Al₃FeSc₄ (110) surface in P4/mmm, 6.8 Å slab / DFT (r2SCAN) (remark: doubtful: it includes the strain energy of another functional's geometry) / E_surf: 1.66 J/m^2
GaIrY (001) surface in Pnma, 3.8 Å slab / DFT (PBEsol) / E_surf: 1.41 J/m^2
Cu₄Ni₄Pd (001) surface in I4/mmm, 3.5 Å slab / DFT (r2SCAN) / E_surf: 1.97 J/m^2
AsHSr (110) surface in P2₁/m, 6.3 Å slab / DFT (r2SCAN) / E_surf: 0.36 J/m^2
CO₂Rb (010) surface in Pbam, 22.6 Å slab / DFT (r2SCAN) / E_surf: 1.48 J/m^2
GeHfO₄ (010) surface in P2₁2₁2, 10.0 Å slab / DFT (PBEsol) / E_surf: 1.30 J/m^2
BMg (11-20) surface in R-3m, 9.4 Å slab / DFT-LDA (remark: doubtful: it includes the strain energy of another functional's geometry) / E_surf: 1.77 J/m^2
BFeSr (100) surface in P4/nmm, 3.7 Å slab / PET-OMat-S (machine-learned potential) / E_surf: 1.17 J/m^2
Li₂SiZn (0001) surface in P6₃/mmc, 4.1 Å slab / DFT-LDA (remark: doubtful: it includes the strain energy of another functional's geometry) / E_surf: 0.50 J/m^2
Al3PAs2 in I-4m2, (100) surface, 6.0 Å film / BLYP (remark: doubtful: it includes the strain energy of another functional's geometry) / E_surf: 0.74 J/m^2
BaY3Ru in P63/mmc, (10-10) surface, 13.4 Å film / hybrid DFT (HSE06) (remark: doubtful: it includes the strain energy of another functional's geometry) / E_surf: 0.54 J/m^2
InPd₇ (100) surface in I4/mmm, 3.9 Å slab / DFT (PBEsol) / E_surf: 1.80 J/m^2
W2Mo in I4/mmm, (001) surface, 9.4 Å film / PET-OMAD-S (machine-learned potential) / E_surf: 4.27 J/m^2
Ag₄Au (10-11) surface in R-3m, 7.4 Å slab / hybrid DFT (HSE06) (remark: doubtful: it includes the strain energy of another functional's geometry) / E_surf: 0.90 J/m^2
Bi₄Ti (001) surface in C2/c, 6.8 Å slab / hybrid DFT (HSE06) (remark: doubtful: it includes the strain energy of another functional's geometry) / E_surf: 0.18 J/m^2
Heusler AlPd₂Ti (110) surface, 19.7 Å slab / DFT (PBEsol) / E_surf: 1.66 J/m^2
Cd2OSe in Cmc21, (100) surface, 9.3 Å film / DFT-LDA (remark: doubtful: it includes the strain energy of another functional's geometry) / E_surf: 0.74 J/m^2
AsClCu₂ (11-20) surface in P3m1, 5.0 Å slab / DFT (r2SCAN) / E_surf: 0.20 J/m^2
AsFeTe (010) surface in P2₁/c, 9.1 Å slab / DFT (PBEsol) / E_surf: 1.23 J/m^2
Co₄Rh₃ (11-20) surface in R-3m, 6.5 Å slab / DFT-LDA (remark: doubtful: it includes the strain energy of another functional's geometry) / E_surf: 3.05 J/m^2
BaIrRhSn₂ (100) surface in P4/nmm, 4.6 Å slab / DFT (PBEsol) / E_surf: 0.87 J/m^2
CaRhSi in P4/nmm, (100) surface, 4.1 Å film / rev-vdW-DF2 (remark: doubtful: it includes the strain energy of another functional's geometry) / E_surf: 1.37 J/m^2
CuGdO₃ (100) surface in Pnma, 9.4 Å slab / MACE-MPA-0 (machine-learned potential) / E_surf: 0.97 J/m^2
Cd₂MgSe₃ (10-10) surface in P-3m1, 13.7 Å slab / LAK (remark: doubtful: it includes the strain energy of another functional's geometry) / E_surf: 0.55 J/m^2